- Ti3Co3RhAl (C2221, no. 20): PET-OMat-S (machine-learned potential) (remark: without LO-TO splitting) highest Γ-point phonon frequency 361 1/cm
- Sn2SeO5 (P-421c, no. 114): HISS calculated Eg 4.6 eV
- CuSiBiS (R3m): MACE-MPA-0+D3(BJ) (machine-learned potential) shear modulus (VRH average) 20.81 GPa, E_Hill 56.34 GPa, C11 94.28 GPa, C12 50.65 GPa, C13 42.14 GPa, C33 121.3 GPa
- MnCu3 (Pm-3m, no. 221): PBEsol+DMFT (remark: not the ground state) largest paramagnetic-state d-shell local moment at long times 3.644 μB, largest instantaneous d-shell magnetic moment 3.751 μB